Simulation summary

copper, uniaxial [111] strain of +2%; DFT (PBEsol); 300 K lattice-scattering resistivity in the basal plane 1.694 micro-ohm cm; phonon-limited electrical resistivity ρ$_c$ at 300 K 1.768 micro-ohm cm; total EPC strength λ 0.121; 300 K electron mean free path 39.45 nm [experiment: unstrained Cu (Fm-3m): electron–phonon coupling constant 0.13 (tunnelling); unstrained Cu (cubic, Fm-3m): resistivity 1.68 μΩ cm (293 K); unstrained Cu (fcc, Fm-3m): resistivity 1.69 μΩ cm (298 K)]